Formula	Space group	Theory	Remark	ΔEf [eV/atom]
PbHgSeTe	P3m1	MS2	doubtful: it includes the strain energy of another functional's geometry	-0.14
PuZn2	#227	rev-vdW-DF2	doubtful: it includes the strain energy of another functional's geometry	-0.27